crystal & symmetry & functional & result \\
\hline
AgAuNb$_2$S$_4$ & P$\bar{3}$m1, #164 & r2SCAN meta-GGA & interband part of Im ε(ω) at a photon energy of 0.5 eV 0.00; interband part of Im ε(ω) at a photon energy of 0.75 eV 1.7; interband part of Im ε(ω) at a photon energy of 1 eV 8.8; interband part of Im ε(ω) at a photon energy of 1.25 eV 10; interband part of Im ε(ω) at a photon energy of 1.5 eV 10; interband part of Im ε(ω) at a photon energy of 2 eV 13 \\
Pt$_5$S$_6$Tl$_2$ & P2$_1$/c, #14 & r2SCAN meta-GGA & d$_{NN}$(Pt–S) 2.30 Å; d$_{NN}$(Tl–S) 3.09 Å \\